Compound	Symmetry	Theory	Remark	Mixing enthalpy with respect to I-4 HfZr2TiO8 and I-4 HfGe2TiO8 [meV per atom]
HfZrGeTiO8	I-4	PBE	doubtful: it includes the strain energy of another functional's geometry	35.50